Task: estimate the GFN1-xTB (tight binding) result for Ga6P5As (space group C2).
Answer: θ_D^el 359.3 K

Q: What does PBEsol give for WNb2Ge2 (space group P4/mbm)?
A: The θ_D^el is 412.9 K.